formula; symmetry; system; method; remark; result; experiment
Nb8C5N; Cmmm; -; DFT (LDA); -; "D_calc 8.013 g/cc; mean nearest-neighbor separation 2.143 Å; lattice parameter along the a axis 6.208 Å; cell length b 8.784 Å; cell parameter along the c axis 6.212 Å; average bond length from N to its 6 closest atoms 2.153 Å"; -
Sc2InAl2N5; C2/m, monoclinic; -; DFT (LDA); -; conduction-band effective mass 0.55 m0; -
face-centered cubic platinum; -; neutral interstitial oxygen, 27-site supercell; DFT-PBEsol; -; electronic density of states near the Fermi level (within about 0.4 eV) 1.342 states/eV per atom; -
alpha-SnS; Pnma; (010) surface, 6.0 Å film; DFT (LDA); doubtful; E_vac − E_VBM 5.04 eV; SnS (Pnma): ionisation energy = 4.71 eV (single crystal, 300 K, XPS)